| Formula | Space group | Method | Electric field gradient (EFG) V$_{zz}$ at mercury nuclei [×10²¹ V/m²] | (V$_{xx}$ − V$_{yy}$)/V$_{zz}$ at the Hg site | Magnitude of e²qQ/h at the Hg site [MHz] | Highest-frequency Hg NQR line [MHz] |
|---|---|---|---|---|---|---|
| ordered Hg$_{0.5}$Zn$_{0.5}$Te | Pmn2$_{1}$, No. 31 | r2SCAN+rVV10 | -3.01 | 0.50 | 28.1 | 14.6 |